Simulation summary

[r2SCAN+U+rVV10] NiCoSnO5 in P-1: largest atom-resolved magnetic moment = 1.58 μB, saturation magnetisation μ_0M_s = 0.15 T
[r2SCAN] cubic Ti15CrC16 in Im-3m: largest atom-resolved magnetic moment = 1.73 μB, saturation magnetisation μ_0M_s = 0.00 T, unsigned degree of spin polarisation at E_F = 0.00 %, ferromagnetic stabilization energy relative to the lowest competing magnetic order = -32 meV per magnetic atom
[r2SCAN] Tl3PbNi4O14 in Pmma (remark: the magnetic order is undecided): largest atom-resolved magnetic moment = 0.69 μB, saturation magnetisation μ_0M_s = 0.05 T, unsigned degree of spin polarisation at E_F = 100 %, ferromagnetic stabilization energy relative to the lowest competing magnetic order = 1 meV per magnetic atom
[r2SCAN+U+rVV10] monoclinic SnV2O5 in Cc: largest atom-resolved magnetic moment = 1.50 μB, saturation magnetisation μ_0M_s = 0.00 T, ferromagnetic stabilization energy relative to the lowest competing magnetic order = -7 meV per magnetic atom